First-principles data

Within a mean-field microkinetic model on r2SCAN+rVV10//rev-vdW-DF2 (worse than guessing on published processes), thermal-mode ALD Ru on Ru(10-11) (precursor: RuO4, co-reactant: N2H4) (doses: 10 Pa for 2 s then 100 Pa for 10 s, with 5 s purges) (remark: this model missed its lab check; no growth of Ru; that may be false, as this functional puts deposition too far uphill) is found to have a net Ru growth per cycle (100 °C) of 0.00 atoms/nm² and a net Ru growth per cycle (200 °C) of 0.00 atoms/nm².